Calculated properties

r²SCAN run on Cs2NaLi2Br5 (cesium sodium lithium bromide) [P1] finished: hole effective mass m_h* harmonically averaged over directions = 1.976 m₀
LDA run on HfMnGaC (hafnium manganese gallium carbide) [P-6m2], FM finished: calculated VBM–CBM gap = 0.00 eV